First-principles data

I2S2Sn3 (space group C2/m) by r²SCAN+rVV10 → cell length a 13.33 Å, unit cell dimension b 4.189 Å, unit cell dimension c 8.398 Å, crystallographic density D_x 4.840 g/cm^3, mean nearest-neighbour distance 2.803 Å, conventional unit cell angle β 99.39 °
Ag2AuIn (space group F222) by GGA-PBEsol → cell length a 5.829 Å, unit cell dimension b 5.846 Å, unit cell dimension c 8.340 Å, crystallographic density D_x 12.33 g/cm^3, mean nearest-neighbour distance 2.914 Å, average nearest-neighbor distance around Ag (CN = 12) 2.929 Å
Hf2SnS3Se3 (space group P3m1) by rVV10 → cell length a 3.755 Å, unit cell dimension c 18.06 Å, crystallographic density D_x 6.090 g/cm^3, mean nearest-neighbour distance 2.648 Å
strontium metasilicate (SrSiO3) (space group Pm-3m) by r²SCAN → cell length a 3.662 Å, crystallographic density D_x 5.534 g/cm^3, mean nearest-neighbour distance 1.983 Å, smallest first-neighbour distance of strontium 2.590 Å, longest Sr bond length in the first coordination shell 2.590 Å [lab value: SrSiO3 (hexagonal SrSiO3): density = 3.65 g/cm³ (single crystal)]